First-principles data

* (001) tetragonal P2Zn surface [P41212, no. 92], slab thickness = 9.2 Å: PW91 (remark: doubtful: it includes the strain energy of another functional's geometry) E_surf 0.51 J/m^2